{"formula": "Pd7Ag2", "case": "(10-11)-oriented slab, about 11 Å thick ({311} on the underlying cubic axes)", "xc": "HSE06", "near-Fermi-level density of states (DOS, window half-width ≈ 0.2 eV) [states/eV per atom]": 0.795}
{"formula": "NbAu", "sg": "P4/mmm, tetragonal", "case": "(110)-oriented surface, 8.0 Å film", "xc": "PBEsol", "near-Fermi-level density of states (DOS, window half-width ≈ 0.2 eV) [states/eV per atom]": 1.095}
{"formula": "EuIr2Si2", "sg": "I4/mmm, tetragonal", "case": "(100)-oriented surface, 4.1 Å film", "xc": "PBEsol", "near-Fermi-level density of states (DOS, window half-width ≈ 0.2 eV) [states/eV per atom]": 1.182, "spin polarization near the Fermi level [%]": 55.78, "maximum atom-resolved spin moment [Bohr magnetons]": 6.744}
{"formula": "LaRhGa", "sg": "P-62m, hexagonal", "xc": "r2SCAN", "near-Fermi-level density of states (DOS, window half-width ≈ 0.2 eV) [states/eV per atom]": 0.802}
{"formula": "TaNi3", "sg": "P63/mmc", "xc": "r2SCAN+rVV10", "near-Fermi-level density of states (DOS, window half-width ≈ 0.2 eV) [states/eV per atom]": 0.484}
{"formula": "CuCoS2", "case": "(11-20)-oriented slab, about 12 Å thick (on the ordered crystal's own axes), with Zn for the outermost Co", "xc": "PBEsol", "near-Fermi-level density of states (DOS, window half-width ≈ 0.2 eV) [states/eV per atom]": 0.489}
{"formula": "Hf4ZrC2N3", "sg": "I4mm, tetragonal", "case": "(110)-oriented surface, 4.6 Å film", "xc": "r2SCAN", "near-Fermi-level density of states (DOS, window half-width ≈ 0.2 eV) [states/eV per atom]": 0.384}
{"formula": "Ti4InC2P", "sg": "P-6m2, hexagonal", "case": "(11-20)-oriented surface, 7.8 Å film", "xc": "HSE06", "near-Fermi-level density of states (DOS, window half-width ≈ 0.2 eV) [states/eV per atom]": 0.340}